Relaxed structures from a DFT study of As on O's site at the threading screw (c-type) dislocation in ZnO (P63mc)

They can include metastable forms and reference structures, such as a clean host or a free molecule. Learned potentials proposed many of the starting structures, and made any amorphous part.

The host after the guest has left (336 O and 336 Zn atoms), relaxed in r2SCAN:
672
Lattice="17.7143 -19.567 2.6031 20.9673 19.567 -2.603 0 0 10.4225" pbc="T T T"
O 27.649 12.129 -1.489
O 18.035 12.115 -1.351
O 24.441 12.143 -1.288
O 16.428 14.883 -1.292
O 21.226 12.137 -1.241
O 19.607 14.968 -1.115
O 22.833 14.961 -1.076
Zn 14.75 10.242 -1.024
Zn 27.7 10.242 -0.923
Zn 26.075 7.45 -0.807
Zn 16.393 7.482 -0.835
Zn 18.002 10.241 -0.759
Zn 16.371 12.993 -0.791
O 21.211 17.768 -0.794
Zn 19.61 7.441 -0.661
Zn 22.848 7.449 -0.652
Zn 21.226 10.253 -0.662
Zn 24.46 10.256 -0.718
Zn 26.091 13.045 -0.697
Zn 24.475 4.647 -0.576
Zn 17.991 4.652 -0.578
Zn 19.603 13.062 -0.609
Zn 22.842 13.053 -0.576
Zn 21.23 4.655 -0.496
Zn 17.958 15.856 -0.483
Zn 21.213 15.843 -0.365
Zn 19.626 1.878 -0.25
O 35.606 1.874 -0.215
O 5.128 4.653 -0.087
Zn 1.866 0.904 0.125
Zn 5.112 0.892 0.118
O 8.305 4.779 0.109
Zn 14.601 -0.892 0.186
Zn 8.315 0.847 0.208
Zn 37.285 0.904 0.175
O 9.771 2.129 0.191
O 34.035 4.648 0.219
Zn 33.969 0.879 0.32
O 32.209 1.811 0.266
O 9.994 7.473 0.448
Zn 16.348 -3.666 0.518
Zn 6.728 3.666 0.523
O 11.457 -4.645 0.624
Zn 26.02 -3.626 0.573
Zn 30.855 -1.381 0.569
O 11.648 4.654 0.624
O 11.595 10.297 0.613
O 30.797 4.67 0.651
O 30.922 -4.641 0.825
Zn 11.542 1.543 0.768
O 13.211 7.483 0.815
Zn 13.134 -3.591 0.862
Zn 32.483 3.668 0.947
Zn 9.83 3.923 0.947
Zn 8.283 6.582 0.881
O 29.232 7.463 0.885
Zn 27.594 -6.588 1.003
Zn 29.141 -3.859 1.043
O 29.134 1.889 1.045
O 14.797 10.307 0.958
O 8.283 -4.611 1.099
O 13.449 1.997 1.092
O 27.545 4.696 1.075
O 16.42 7.485 1.144
O 27.627 10.256 1.056
Zn 11.566 -6.502 1.245
O 32.748 -1.984 1.166
O 9.963 -1.711 1.216
O 14.835 4.703 1.151
Zn 11.539 6.53 1.243
O 25.995 7.478 1.168
O 18.009 10.298 1.217
O 16.382 13.138 1.182
Zn 30.908 6.508 1.332
O 19.604 7.448 1.317
O 22.809 7.458 1.328
O 21.208 10.283 1.316
O 24.411 10.293 1.26
O 26.034 13.099 1.285
Zn 9.949 -9.329 1.373
Zn 30.849 -6.527 1.405
O 5.098 -4.61 1.418
O 17.991 4.616 1.402
O 24.41 4.636 1.406
Zn 13.135 9.351 1.421
O 19.603 13.116 1.369
O 22.813 13.101 1.402
Zn 9.977 -3.69 1.518
Zn 29.246 3.804 1.501
O 21.205 4.622 1.485
Zn 29.299 9.32 1.525
O 17.974 15.933 1.495
Zn 8.352 -6.513 1.616
O 6.712 -1.809 1.597
O 26.035 1.842 1.555
Zn 14.72 12.171 1.592
O 21.198 15.902 1.613
Zn 30.838 1.143 1.671
O 16.361 1.77 1.664
O 19.596 1.805 1.733
O 22.833 1.809 1.72
Zn 13.151 3.828 1.67
Zn 14.753 6.591 1.675
Zn 27.665 6.557 1.675
Zn 16.358 9.362 1.732
Zn 32.459 -3.764 1.795
O 3.492 -1.805 1.765
O 35.67 -1.767 1.788
Zn 26.05 9.336 1.792
Zn 27.664 12.088 1.751
Zn 17.97 6.523 1.912
Zn 24.445 6.534 1.929
Zn 19.589 9.33 1.907
Zn 22.825 9.334 1.929
Zn 24.443 12.138 1.943
Zn 17.96 12.159 1.874
Zn 16.283 15 1.866
Zn 6.76 -3.742 2.017
Zn 16.338 3.722 2
Zn 26.076 3.761 1.998
Zn 21.21 6.526 2.003
Zn 21.199 12.136 1.989
O 17.93 -0.995 2.077
O 21.198 -0.983 2.054
O 24.44 -0.983 2.062
O 27.524 -0.915 2.076
O 1.874 0.982 2.108
O 5.136 0.985 2.107
Zn 19.554 14.943 2.123
Zn 3.503 -3.732 2.193
O 14.568 -1.05 2.221
O 8.362 1.014 2.211
Zn 27.711 1.024 2.157
O 37.296 0.993 2.158
Zn 19.585 3.732 2.169
Zn 22.831 3.732 2.161
Zn 22.817 14.923 2.154
Zn 8.263 -0.924 2.293
O 30.687 -0.682 2.294
Zn 11.062 -0.637 2.277
Zn 14.643 0.955 2.289
O 33.989 1.012 2.331
O 19.577 -3.755 2.359
O 22.83 -3.75 2.376
Zn 33.895 -0.998 2.426
Zn 17.971 0.945 2.448
Zn 24.48 0.964 2.405
Zn 21.172 17.705 2.423
O 19.587 -14.915 2.463
O 16.326 -3.756 2.498
Zn 5.122 -0.958 2.462
Zn 1.875 -0.949 2.52
Zn 37.292 -0.945 2.536
Zn 21.221 0.95 2.463
O 6.756 3.757 2.513
O 16.321 -14.919 2.564
O 17.964 -12.134 2.649
O 21.212 -12.119 2.62
O 19.589 -9.327 2.65
O 17.966 -6.534 2.611
O 21.207 -6.528 2.559
O 26.067 -3.706 2.56
O 24.429 -12.073 2.744
O 22.824 -9.301 2.689
O 24.459 -6.518 2.671
O 11.552 1.125 2.715
O 14.715 -12.125 2.826
O 16.35 -9.346 2.761
O 14.727 -6.575 2.817
Zn 16.299 -1.81 2.849
Zn 19.571 -1.83 2.788
Zn 22.82 -1.82 2.796
Zn 29.17 -1.641 2.785
Zn 3.501 1.825 2.831
O 26.079 -9.312 2.891
O 13.082 -3.798 2.851
Zn 26.023 -1.763 2.948
Zn 6.722 1.824 2.934
O 9.954 3.853 2.898
O 32.507 3.869 2.92
O 8.352 6.572 2.857
Zn 17.971 -15.883 3.043
Zn 21.207 -15.889 3.017
O 13.104 -9.322 3.019
O 27.691 -6.493 2.978
Zn 35.686 1.801 2.96
O 11.477 -12.118 3.121
Zn 17.975 -4.626 3.117
Zn 21.199 -4.622 3.057
O 29.26 -3.567 3.071
Zn 5.103 4.63 3.133
O 9.993 9.328 3.05
Zn 14.734 -15.895 3.218
Zn 19.596 -13.085 3.203
Zn 19.595 -7.445 3.232
O 11.493 -6.507 3.226
Zn 24.421 -4.609 3.153
Zn 9.824 1.921 3.24
O 11.602 6.5 3.226
Zn 16.365 -13.088 3.305
Zn 22.812 -13.083 3.25
Zn 17.991 -10.278 3.312
Zn 21.204 -10.261 3.279
Zn 22.809 -7.421 3.267
Zn 14.778 -4.677 3.317
O 30.853 6.514 3.307
Zn 24.403 -10.225 3.405
O 9.885 -9.309 3.353
Zn 16.392 -7.468 3.352
O 30.9 -6.405 3.392
Zn 27.598 -4.581 3.436
Zn 13.199 -1.937 3.414
Zn 32.65 1.982 3.433
Zn 8.257 4.683 3.413
O 13.206 9.301 3.401
Zn 13.143 -13.084 3.548
Zn 14.766 -10.27 3.492
Zn 26.015 -7.431 3.461
O 9.768 -3.833 3.488
O 30.703 1.721 3.531
O 29.074 3.997 3.464
Zn 34.181 4.689 3.458
O 29.246 9.321 3.505
Zn 13.167 -7.456 3.647
O 8.251 -6.543 3.597
O 13.147 3.589 3.639
O 14.789 6.462 3.649
O 14.839 12.102 3.571
Zn 27.644 -10.227 3.675
O 27.579 6.609 3.652
Zn 9.927 7.45 3.664
O 16.413 9.285 3.709
O 27.631 12.118 3.73
Zn 11.552 -10.269 3.79
Zn 29.243 -7.398 3.814
Zn 11.546 -4.624 3.821
O 32.448 -3.486 3.788
O 26.009 9.354 3.77
Zn 11.541 10.26 3.843
O 18.033 12.111 3.849
O 16.446 14.934 3.838
Zn 11.481 4.641 3.877
Zn 30.917 4.591 3.859
O 18.003 6.461 3.891
O 24.415 6.482 3.911
O 19.621 9.29 3.884
O 22.823 9.311 3.909
O 24.433 12.161 3.923
Zn 9.951 -7.457 4.011
Zn 30.79 -4.521 3.97
O 6.678 -3.645 4.007
O 11.351 -1.379 3.984
O 16.378 3.643 3.979
O 26.025 3.651 3.989
O 21.215 6.475 3.981
O 21.225 12.134 3.969
O 19.599 3.667 4.147
O 22.816 3.66 4.141
Zn 13.125 7.442 4.062
Zn 29.309 7.44 4.102
O 19.611 14.958 4.107
O 22.837 14.967 4.135
O 3.458 -3.669 4.173
O 27.637 0.809 4.156
Zn 28.941 2.251 4.22
Zn 14.759 10.234 4.191
O 8.178 -0.793 4.274
O 14.632 0.837 4.29
Zn 14.698 4.609 4.344
Zn 27.689 10.232 4.298
Zn 8.274 -4.762 4.38
Zn 9.559 -2.142 4.365
O 5.054 -0.877 4.442
O 33.904 -0.863 4.425
O 17.958 0.885 4.426
O 21.22 0.884 4.442
O 24.459 0.861 4.391
Zn 12.798 1.725 4.35
Zn 27.575 4.816 4.407
Zn 16.356 7.428 4.372
Zn 26.019 7.508 4.422
Zn 17.985 10.235 4.437
Zn 16.386 13.049 4.381
O 21.225 17.771 4.406
O 1.836 -0.888 4.499
O 37.259 -0.879 4.514
Zn 19.59 7.433 4.544
Zn 21.211 10.25 4.548
Zn 24.436 10.28 4.498
Zn 26.085 13.06 4.516
Zn 5.098 -4.648 4.644
Zn 17.951 4.632 4.635
Zn 24.444 4.646 4.633
Zn 22.825 7.451 4.56
Zn 19.598 13.051 4.6
Zn 22.833 13.061 4.636
Zn 21.211 4.645 4.715
Zn 17.965 15.85 4.73
O 16.372 -1.877 4.838
O 19.634 -1.873 4.77
O 22.939 -1.867 4.779
Zn 32.119 -1.734 4.772
Zn 16.264 1.85 4.796
Zn 26.101 1.841 4.832
O 3.515 1.873 4.813
Zn 21.217 15.847 4.837
Zn 6.673 -1.871 4.919
O 26.37 -1.821 4.913
Zn 35.568 -1.836 4.916
O 6.814 1.862 4.918
Zn 22.854 1.857 4.948
O 17.973 -15.811 5.023
O 21.22 -15.817 4.997
O 21.247 -4.64 5.038
Zn 3.459 -1.875 5.002
Zn 19.585 1.864 4.953
O 35.658 1.859 4.954
O 17.982 -4.648 5.098
O 24.535 -4.62 5.138
O 5.151 4.641 5.116
O 14.728 -15.819 5.198
O 19.603 -13.034 5.182
O 22.836 -13.03 5.231
O 19.606 -7.439 5.212
O 22.855 -7.418 5.247
O 10.138 1.884 5.17
O 16.355 -13.036 5.286
O 17.99 -10.256 5.291
O 21.223 -10.23 5.259
O 16.387 -7.485 5.331
O 14.799 -4.771 5.298
Zn 18.008 -0.895 5.298
Zn 21.276 -0.907 5.279
Zn 24.598 -0.898 5.288
Zn 28.142 -0.818 5.32
Zn 1.881 0.903 5.339
Zn 5.146 0.893 5.336
O 24.447 -10.227 5.381
O 26.069 -7.465 5.438
O 27.74 -4.698 5.423
O 13.337 -2.123 5.388
O 30.277 -0.954 5.428
Zn 14.799 -0.85 5.404
Zn 8.489 0.885 5.416
Zn 37.314 0.893 5.398
Zn 30.773 0.985 5.419
O 32.507 1.898 5.421
O 8.408 4.652 5.383
O 34.056 4.662 5.443
Zn 17.968 -17.736 5.46
O 13.13 -12.994 5.526
O 14.737 -10.231 5.472
Zn 34.101 0.821 5.544
O 13.104 -7.455 5.631
Zn 19.616 -3.674 5.592
Zn 22.861 -3.667 5.604
O 10.004 7.446 5.643
Zn 19.601 -14.938 5.695
Zn 16.377 -3.665 5.71
Zn 16.379 -14.943 5.794
O 11.498 -10.254 5.771
O 29.341 -7.434 5.799
Zn 17.998 -6.479 5.838
Zn 21.214 -6.468 5.792
O 11.451 -4.639 5.819
Zn 26.108 -3.607 5.762
Zn 6.743 3.66 5.753
O 11.636 4.643 5.85
O 11.594 10.247 5.82
Zn 17.997 -12.135 5.882
Zn 21.207 -12.113 5.851
Zn 19.602 -9.296 5.881
Zn 22.81 -9.274 5.924
Zn 24.438 -6.449 5.905
O 30.818 4.617 5.861
Zn 24.396 -12.1 5.99
Zn 16.404 -9.333 5.999
O 9.881 -7.456 5.994
O 31.013 -4.639 5.976
Zn 11.563 -1.538 5.973
O 13.201 7.443 6.038
Zn 14.793 -12.109 6.059
Zn 26.025 -9.322 6.12
Zn 14.815 -6.578 6.068
Zn 13.272 -3.921 6.137
Zn 9.959 3.586 6.09
Zn 8.331 6.492 6.075
O 29.238 7.46 6.086
Zn 13.164 -9.328 6.25
Zn 27.614 -6.56 6.189
O 29.112 1.876 6.17
Zn 32.52 3.679 6.231
O 14.809 10.243 6.168
O 9.653 -1.986 6.307
O 14.816 4.612 6.317
O 16.412 7.433 6.349
O 27.649 10.285 6.277
Zn 11.559 -12.136 6.361
Zn 11.557 -6.522 6.429
O 8.261 -4.686 6.356
Zn 29.237 -4.109 6.392
O 13.146 1.715 6.421
O 27.629 4.661 6.367
O 26.021 7.471 6.397
O 18.035 10.224 6.416
O 16.465 12.984 6.359
Zn 11.523 6.493 6.48
Zn 30.903 6.478 6.501
O 19.623 7.421 6.524
O 22.831 7.443 6.54
O 21.229 10.268 6.528
O 24.431 10.29 6.476
O 26.058 13.11 6.496
Zn 9.955 -9.333 6.585
Zn 30.902 -6.535 6.628
O 5.096 -4.595 6.625
O 18.001 4.609 6.619
O 24.449 4.607 6.612
Zn 13.137 9.313 6.632
O 19.634 13.09 6.582
O 22.839 13.097 6.615
O 32.625 -1.765 6.742
Zn 13.122 3.69 6.734
O 21.231 4.607 6.696
Zn 29.311 9.317 6.734
O 18.031 15.92 6.724
O 26.13 1.741 6.812
O 16.396 1.808 6.793
Zn 29.33 3.698 6.812
Zn 14.744 6.506 6.848
Zn 14.766 12.103 6.803
O 21.246 15.901 6.817
Zn 8.341 -6.58 6.866
Zn 9.95 -3.822 6.874
O 6.739 -1.761 6.892
O 35.736 -1.791 6.91
O 19.62 1.802 6.936
O 22.875 1.79 6.931
Zn 27.692 6.552 6.909
Zn 16.371 9.309 6.936
Zn 32.505 -3.711 6.957
O 3.499 -1.795 6.984
Zn 26.077 9.343 7.008
Zn 17.98 6.515 7.122
Zn 24.466 6.51 7.139
Zn 19.622 9.295 7.12
Zn 22.849 9.321 7.14
Zn 18.035 12.061 7.093
Zn 6.759 -3.717 7.218
Zn 16.343 3.738 7.222
Zn 26.109 3.694 7.183
Zn 21.231 6.51 7.214
Zn 21.236 12.12 7.202
Zn 24.475 12.14 7.155
Zn 16.492 14.761 7.163
O 27.964 -1.154 7.32
O 17.982 -0.989 7.286
O 21.258 -0.99 7.261
O 24.552 -1.016 7.26
O 1.879 0.989 7.323
O 5.16 1 7.32
Zn 19.625 14.918 7.327
O 17.958 -17.69 7.443
Zn 3.505 -3.724 7.41
O 14.754 -1.014 7.405
Zn 31.133 -0.675 7.405
Zn 27.859 0.912 7.394
O 37.282 0.998 7.385
Zn 19.603 3.727 7.373
Zn 22.859 3.717 7.374
Zn 22.861 14.92 7.366
Zn 8.463 -0.956 7.515
Zn 12.037 0.648 7.48
Zn 14.843 0.923 7.492
O 8.524 1.053 7.451
O 19.606 -3.754 7.572
O 22.864 -3.76 7.582
Zn 34.179 -0.886 7.64
Zn 24.517 0.937 7.628
Zn 17.992 0.953 7.642
O 34.011 1.058 7.554
Zn 21.255 17.695 7.647
O 19.597 -14.919 7.675
O 16.351 -3.758 7.7
O 26.131 -3.785 7.737
Zn 1.881 -0.943 7.733
Zn 5.131 -0.942 7.687
Zn 37.323 -0.945 7.744
Zn 21.245 0.945 7.667
O 6.766 3.757 7.732
O 16.327 -14.923 7.776
O 21.223 -12.128 7.831
O 17.975 -6.539 7.82
O 21.218 -6.533 7.77
O 17.969 -12.137 7.861
O 19.594 -9.332 7.861
O 22.836 -9.322 7.902
O 24.464 -6.531 7.882
O 11.562 -1.117 7.914
O 14.724 -12.117 8.039
O 24.462 -12.13 7.965
O 16.357 -9.345 7.978
O 14.748 -6.568 8.046
Zn 19.624 -1.826 7.998
Zn 22.893 -1.826 7.991
Zn 26.188 -1.814 8.018
Zn 3.516 1.833 8.037
O 26.072 -9.353 8.095
O 13.149 -3.85 8.09
Zn 16.394 -1.827 8.12
Zn 6.794 1.808 8.084
O 10.01 3.8 8.079
O 8.361 6.573 8.05
Zn 21.22 -15.89 8.227
O 13.107 -9.319 8.23
O 27.677 -6.59 8.16
O 30.707 1.018 8.195
Zn 35.68 1.83 8.222
O 32.449 3.726 8.216
Zn 17.978 -15.885 8.255
O 11.483 -12.117 8.344
Zn 18.003 -4.631 8.318
Zn 21.229 -4.623 8.269
O 29.312 -3.941 8.275
O 9.98 9.316 8.264
Zn 14.74 -15.915 8.419
Zn 19.601 -13.088 8.416
Zn 19.605 -7.448 8.444
O 11.495 -6.493 8.413
Zn 24.453 -4.613 8.366
Zn 13.287 -1.921 8.429
Zn 5.112 4.62 8.355
Zn 16.369 -13.092 8.518
Zn 22.819 -13.098 8.467
Zn 17.997 -10.282 8.528
Zn 21.208 -10.269 8.491
Zn 22.816 -7.436 8.478
O 11.596 6.509 8.461
O 30.838 6.486 8.489
Zn 24.408 -10.273 8.614
O 9.89 -9.291 8.567
Zn 16.41 -7.473 8.579
O 30.93 -6.531 8.603
Zn 14.845 -4.683 8.603
Zn 29.199 -2.02 8.632
Zn 32.404 1.792 8.578
Zn 9.895 1.935 8.636
Zn 8.313 4.672 8.551
O 13.199 9.311 8.614
Zn 14.769 -10.264 8.709
Zn 25.998 -7.481 8.679
Zn 27.55 -4.718 8.735
O 13.322 3.839 8.705
Zn 34.135 4.624 8.661
O 29.249 9.302 8.714
Zn 13.157 -13.074 8.768
Zn 13.168 -7.45 8.848
O 8.307 -6.454 8.842
O 9.956 -3.58 8.844
O 29.217 3.626 8.787
O 14.836 6.55 8.83
O 14.809 12.115 8.789
Zn 27.639 -10.263 8.885
O 32.681 -3.944 8.903
O 27.636 6.496 8.881
Zn 9.919 7.444 8.886
O 16.423 9.326 8.917
Zn 11.552 -10.265 9.005
Zn 29.242 -7.449 9.023
Zn 11.544 4.62 9.048
O 26.036 9.316 8.984
Zn 11.621 -4.64 9.072
O 31.084 -1.605 9.107
Zn 30.905 4.612 9.095
O 18.017 6.479 9.104
O 24.431 6.478 9.116
O 19.631 9.295 9.1
O 22.832 9.309 9.119
Zn 11.528 10.248 9.052
Zn 9.971 -7.443 9.243
O 6.722 -3.64 9.196
O 11.743 1.378 9.194
O 16.41 3.649 9.212
O 26.022 3.646 9.16
O 21.229 6.482 9.192
Zn 30.904 -4.66 9.255
Zn 13.137 7.45 9.254
Zn 29.316 7.429 9.329
O 3.5 -3.669 9.389
O 27.651 0.777 9.374
O 19.622 3.674 9.352
O 22.831 3.672 9.351
Zn 8.407 -4.608 9.548
O 8.483 -0.836 9.514
O 14.911 0.792 9.473
Zn 29.436 1.748 9.493
Zn 27.693 4.634 9.528
Zn 6.744 -7.431 9.559
Zn 32.908 -2.18 9.641
Zn 10.327 -1.725 9.567
O 34.249 -0.784 9.612
O 18.032 0.875 9.622
O 21.235 0.885 9.646
O 24.452 0.871 9.603
Zn 13.535 2.141 9.569
Zn 14.818 4.76 9.598
O 1.903 -0.889 9.712
O 5.156 -0.886 9.665
O 37.366 -0.874 9.723
Zn 5.155 -4.634 9.857
Zn 6.852 -1.852 10.021
O 19.566 -1.879 9.98
O 22.814 -1.889 9.97
O 26.013 -1.919 9.995
O 3.495 1.877 10.019
Zn 26.125 1.866 9.988
O 16.276 -1.867 10.105
O 6.743 1.879 10.074
Zn 16.42 1.869 10.113
O 17.968 -15.808 10.235
O 21.223 -15.81 10.206
O 21.203 -4.653 10.249
Zn 3.538 -1.87 10.205
Zn 35.757 -1.865 10.243
Zn 22.86 1.874 10.159
O 24.461 -4.654 10.347
O 17.939 -4.649 10.302
O 14.722 -15.81 10.401
O 19.592 -13.031 10.394
O 22.831 -13.039 10.445
O 19.58 -7.441 10.424
O 12.949 -1.888 10.36
O 16.344 -13.031 10.497
O 17.968 -10.244 10.505
O 21.208 -10.237 10.469
O 22.829 -7.435 10.456
Zn 17.944 -0.895 10.515
Zn 21.197 -0.901 10.491
Zn 24.423 -0.891 10.496
Zn 27.554 -0.835 10.528
O 24.433 -10.242 10.589
O 16.339 -7.451 10.556
O 14.684 -4.657 10.573
O 29.005 -2.131 10.592
Zn 17.967 -17.732 10.671
O 13.106 -13.043 10.747
O 14.721 -10.244 10.688
O 26.043 -7.495 10.655
O 27.609 -4.773 10.693
O 13.085 -7.454 10.829
Zn 19.58 -3.679 10.8
Zn 22.814 -3.676 10.815
Zn 19.6 -14.936 10.905
Zn 16.372 -14.937 11.004
O 11.491 -10.262 10.984
O 29.311 -7.457 11.009
Zn 21.196 -6.478 11.002
Zn 17.985 -12.127 11.092
Zn 21.202 -12.119 11.063
Zn 19.59 -9.299 11.093
Zn 22.8 -9.288 11.132
Zn 17.976 -6.478 11.054
Zn 24.417 -6.474 11.11
Zn 24.401 -12.118 11.189
Zn 16.376 -9.313 11.207
O 9.889 -7.448 11.22
Zn 14.767 -12.127 11.268
Zn 26.01 -9.343 11.334
Zn 14.755 -6.501 11.264
Zn 13.155 -9.319 11.46
Zn 11.543 -12.147 11.561
O 17.943 -17.687 12.652
